Crystal, System, Theory, Remark, Initial-state Ga 1s binding-energy shift (relative to its element's mean in the defect-free film) [eV], Initial-state Ga 1s binding-energy shift (relative to the same atom without the defect) [eV]
amorphous InGaZnO4 of low density (5.24 g/cm³), "Ga atom (bonded to 4 O; 2.53 Å from the defect) at an O vacancy holding one H (charge -1; as H on metal; the missing O was bonded to 2 Ga and 1 Zn; nearest metals Ga at 1.4 Å, Ga at 1.4 Å, Zn at 1.9 Å, Ga at 3.8 Å and In at 3.8 Å)", r2SCAN, "not checked against measurements; a learned potential made the glass; metals trap two of the electrons, and in HSE06 such forms are almost never as stable as charge +1; without the cell's charged background, about 0.2 eV higher per unit of positive charge; with the core hole its sign may differ", -0.05, -0.07